1. amorphous SiO<sub>2</sub> surface bearing 4.1 OH per square nanometer, etch step (*O)3SiF + ClF3(g) → (*O)2SiF2 + *OClF2 (ClF3 breaking the Si-O back bond), at the Si that starts bonded to F at 1.59, O at 1.60, O at 1.61 and O at 1.63 Å, whose 1.63 Å bond breaks, 1.45 nm² cell: r2SCAN+rVV10 (remark: not checked against measurements; one patch of a glass that a learned potential made; one site of one small amorphous model; the reference surface relaxed to a lower form; the surface is metastable, as it has a lower form) ΔE<sub>r</sub> for the best of the sites examined (separated reactants to product) -2.26 eV
2. reaction Co(acac)2* → Co(acac)* + acac* on Si-terminated CoSi2(111) precovered with 2.7 N(CH3)2 per nm², 1.49 nm² cell, acac: acetylacetonate: harmonic transition-state theory on rev-vdW-DF2 (remark: this method missed its lab check on clean surfaces' barriers; may be too fast, as any rise to the separated fragments isn't counted) log10 of the forward rate constant in s⁻¹ at 200 °C 12.4, log10 of the forward rate constant in s⁻¹ at 300 °C 12.8, log10 of the forward rate constant in s⁻¹ at 400 °C 13.0, log10 of the reactive sticking coefficient at 300 °C, neglecting site blocking by the layer 0.0
3. CH<sub>2</sub> adsorbed on Mo(110) with an I precoverage of 6.2 nm⁻², 1.12 nm² cell: RPBE//rev-vdW-DF2 (remark: the same calculation in rev-vdW-DF2 missed its lab check on clean surfaces) formation energy w.r.t. CH<sub>4</sub>(g) + H<sub>2</sub>(g) 1.24 eV, adsorption energy penalty vs. the clean surface (positive = weaker binding) 0.53 eV
4. cassiterite (stannic oxide), bismuth at the tin position (Bi<sub>Sn</sub>), charge 0, spin 1/2, about D2h symmetry, nucleus: Sn with 6 O at 2.06 to 2.07 Å, 4.75 Å from the atom with the most spin, mean of 4 alike: r2SCAN on HSE06 geometries (remark: the isotropic part lacks core polarization) Fermi contact term of the ¹¹⁹Sn hyperfine interaction -64.9 MHz, axial component b of the tin-119 hyperfine tensor (A∥ = A<sub>iso</sub> + 2b) -0.15 MHz
5. an O vacancy with added N near the interface of amorphous HfO2 on amorphous SiO2, 2.7 Å into the amorphous HfO2 from interface 1: r2SCAN (remark: one site in one model; includes a wider rearrangement of the stack; a lower structure may be missing; the passivant doesn't stay bonded at the defect; not checked against measurements) binding energy of N relative to a free N atom (positive if bound), Fermi level at the VBM of amorphous HfO<sub>2</sub> 3.11 eV
6. pristine AlN(11-20), reaction PH3(g) → PH2* + H* (dissociative adsorption; PH2 goes to the Al atom and H to the N atom) at two bonded surface atoms (bare Al and bare N), 1.07 nm² cell: r2SCAN+rVV10 (remark: not checked against measurements) adsorption energy E<sub>ads</sub> of the reactant (negative = exothermic) -1.05 eV, reaction energy ΔE (separated reactants → product) -1.37 eV
7. H transfer from adsorbed CH<sub>3</sub>CH(CH<sub>3</sub>)OH to the surface, leaving adsorbed CH<sub>3</sub>C(CH<sub>3</sub>)OH, on Rh(111) already bearing 1.9 MeCp ligands per square nanometer, 1.57 nm² cell: harmonic transition-state theory on rev-vdW-DF2 (remark: this method missed its lab check on clean surfaces' barriers; may be too fast, as any rise to the separated fragments isn't counted) log10 of the forward rate constant in s⁻¹ at 200 °C 6.1, log10 of the forward rate constant in s⁻¹ at 300 °C 7.3, log10 of the forward rate constant in s⁻¹ at 400 °C 8.1
8. NiSi<sub>2</sub>(111) surface reaction SiH<sub>3</sub>Cl* → SiH<sub>3</sub>* + Cl* (Si-terminated slab, 15.6 at./nm² of preadsorbed Si), 1.15 nm² cell: harmonic transition-state theory on RPBE//rev-vdW-DF2 (remark: the reactant is unbound in this method, so this means little) log10 of the forward rate constant in s⁻¹ at 200 °C 2.3, log10 of the forward rate constant in s⁻¹ at 300 °C 4.0, log10 of the forward rate constant in s⁻¹ at 400 °C 5.2
9. CH2CHCCH adsorbed on Al-terminated NiAl(100): rev-vdW-DF2 closest C(ads)–Al(surf) contact 2.04 Å, length of the C–H bond in the adsorbed state 1.10 Å, maximum C-C bond length within the adsorbate 1.51 Å
10. gas-phase dissociative ionization e⁻ + Ti(NHtBu)(OMe)3 → Ti(NHtBu)(OMe)2 + OCH3⁺ (rearranged) + 2 e⁻: r2SCAN-D4//ωB97X-D3(BJ) (remark: not checked against measurements) E<sub>th</sub> (thermochemical, 0 K) 11.55 eV
11. 4H-silicon carbide, defect pair of scandium at the silicon position and the oxygen interstitial (Sc<sub>Si</sub>–O<sub>i</sub>), 4H polytype, charge 0, spin 1/2, on the quasi-cubic site of Si, about Cs symmetry, nucleus: Si with 4 C at 1.84 to 1.93 Å, 4.8 Å from the atom with the most spin: r2SCAN on HSE06 geometries Voronoi atomic spin population ρ 0.008 electrons
12. elementary step SiH<sub>2</sub>Cl<sub>2</sub>* → SiH<sub>2</sub>Cl* + Cl* on the F-precovered (5.1 per nm²) Si-terminated IrSi(011) surface, axes b < a < c, 1.57 nm² cell: RPBE//rev-vdW-DF2 (remark: only an estimate, as no saddle converged; the clean surface's value is doubtful; it binds differently on the clean surface) difference in gas-referenced transition-state energy between the covered and clean surfaces (covered − clean) 1.05 eV
13. Al<sub>3</sub>Ni<sub>2</sub> (space group No. 164), cobalt at the nickel position (Co<sub>Ni</sub>): r2SCAN (remark: not checked against measurements) solution energy of Co relative to bulk Co and bulk Ni 0.58 eV
14. hydroxylated α-Al<sub>2</sub>O<sub>3</sub>(0001) surface with 15.3 bridging OH groups per nm², I atom (bonded to Al; accepting 2 H bonds from O; one of 3 alike) of intact adsorbed AlI3, coverage 0.73 per nm²: PBEsol ΔSCF on r2SCAN+rVV10 geometries (remark: its lab check passed, but had no case like this) E<sub>B</sub>(I 3d5/2) (adsorbate-free surface E<sub>vac</sub> = 0, calibrated to one experimental line) 622.86 eV
15. fluorinated ZnO(10-10) in the wurtzite structure, 11.9×10¹⁴ F/cm², ligand transfer F* + B(NMe2)3 → NMe2* + BF(NMe2)2, which hands NMe2 to a top Zn atom (originally bonded to 4 F and 1 O), 1.34 nm² cell: r2SCAN+rVV10 (remark: a structure isn't fully relaxed; its electronic state is in doubt; other bonds change too; the surface is metastable, as it has a lower form) ZPE correction to E<sub>a</sub> (from the adsorbed state) 0.00 eV, ΔZPE of the transition state relative to the separated reactants -0.03 eV
16. thermal ALD of TiSi2 on Si-terminated C49-TiSi2(021) (axes a < c < b) from Ti(N(CH3)2)2Cl2, then SiH3Cl, doses: 10 Pa for 2 s then 100 Pa for 10 s, with 5 s purges: a mean-field microkinetic model on optB88-vdW//rev-vdW-DF2 (worse than guessing on published processes) (remark: this model missed its lab check; growth from the precursor alone may be false; the model has no sink for the precursor's carbon, so any that stays limits growth; some by-products' volatility is assumed; no growth of TiSi2, with solid Si3N4 favoured; that may be false, as this functional puts deposition too far uphill) net Si atom uptake per ALD cycle at 100 °C 0.00 atoms/nm², net Ti atom uptake per ALD cycle at 100 °C 0.00 atoms/nm², net Si atom uptake per ALD cycle at 200 °C 0.00 atoms/nm², net Ti atom uptake per ALD cycle at 200 °C 0.00 atoms/nm²
17. monoclinic ZrO2 (space group P21/c), Sc on Zr's site next to Ti on Zr's site, charge 0, spin 1/2, about C1 symmetry, nucleus: Zr with 7 O at 2.04 to 2.26 Å, 2.18 Å from the atom with the most spin: HSE06 (remark: a lower, rearranged state exists; the isotropic part lacks core polarization) b(⁹¹Zr) (axial hf coupling, A∥ = a + 2b) 0.45 MHz
18. the aqueous cleavage of the Si-Si bond of Si(OH)2-Si on an edge of a ten-atom cage cut from silicon and capped with H, as on a (100) face (a cluster model of silicon) by water (helped by NH3), 3 further explicit waters, etchant at 1 mol/L, associative path: r2SCAN-D4/SMD//B3LYP-D4 (remark: this method missed its lab check) product-complex free energy at 25 °C, referenced to the free reactants -77.9 kJ/mol
19. amorphous InGaZnO<sub>4</sub> slab bearing 6.9 OH per square nanometer of surface, band of the O-H stretch of OH bonded to two Zn (one mode per cell) at the reacting site before the step O-H* + SiH3(NiPr2) → O-SiH3* + HNiPr2, 1.2 nm² cell: rev-vdW-DF2 (remark: such values missed their lab check in r2SCAN+rVV10; one small patch, and a learned potential made the glass) harmonic normal-mode frequency 3506 1/cm
20. reaction HCOOH* → HCO* + OH* on Ru(0001) precovered with 1.3 dmbd per nm², 1.59 nm² cell, dmbd: 2,3-dimethylbutadiene: harmonic transition-state theory on optB88-vdW//rev-vdW-DF2 (remark: the same calculation in rev-vdW-DF2 missed its lab check on clean surfaces' barriers; an adsorbed state may be short-lived) 300 °C reverse rate constant per site at unit coverages, log10(k/s⁻¹) 7.0
21. wurtzite gallium(III) nitride, defect pair of calcium at the gallium position and the hydrogen interstitial (Ca<sub>Ga</sub>–H<sub>i</sub>), charge +1, spin 1/2, about C1 symmetry, nucleus: Ga with 4 N at 1.93 to 1.95 Å, 4.69 Å from the atom with the most spin: PBEsol on HSE06 geometries (remark: the sign means little, as η is near 1) nuclear quadrupole coupling constant (NQCC) of gallium-69 -4.12 MHz
22. silicon vacancy near the interface of SiO<sub>2</sub> with the (001) surface of relaxed Si<sub>0.25</sub>Ge<sub>0.75</sub>, 8.0 Å into the Si0.25Ge0.75 from interface 1, at a site bonded to 3 Ge + 1 Si, Fermi level at the VBM of Si0.25Ge0.75, against Si: HISS (remark: one site in one model; includes a wider rearrangement of the stack; not checked against measurements) formation energy (q = -4) 7.37 eV
23. Si(111) surface with each topmost Si atom bonded to one H atom, etch step (*Si)GeH2Cl + H2O(g) → *SiH + GeH2Cl(OH)(g) (H2O breaking the last Ge-Si back bond), 1.15 nm² cell: transition-state theory on RPBE//r2SCAN+rVV10 (remark: r2SCAN+rVV10 missed its lab check on barriers; a lower path may exist) log₁₀ of the barrier-crossing rate (s⁻¹ per free site) from the gas phase at 25 °C and 1 Torr -26.8, log₁₀ of the barrier-crossing rate (s⁻¹ per free site) from the gas phase at 250 °C and 1 Torr -14.4, log₁₀ of the barrier-crossing rate (s⁻¹ per free site) from the gas phase at 600 °C and 1 Torr -7.7
24. reaction of the silicon oxynitride model cluster Si(NH<sub>2</sub>)<sub>3</sub>-OSiH<sub>3</sub> with aqueous H<sub>2</sub>PO<sub>4</sub>⁻ to break the Si–O bond, 3 further explicit waters, etchant at 1 mol/L, associative path: ωB97M-V/SMD//B3LYP-D4 (remark: this method missed its lab check) electronic energy of the reactant complex relative to the isolated reactants -48.6 kJ/mol, electronic energy change from the isolated reactants to the first TS (silicon–oxygen bond formation and hydrogen transfer) -29.3 kJ/mol, electronic energy of the first intermediate (adduct) relative to the separated reactants -85.5 kJ/mol, electronic energy of TS2 (H transfer) relative to the separated reactants -74.9 kJ/mol, electronic energy change on forming the second intermediate (an adduct) from the isolated reactants -107.9 kJ/mol, electronic energy of the hydrogen-transfer transition state (TS3) referenced to the infinitely separated reactants -68.3 kJ/mol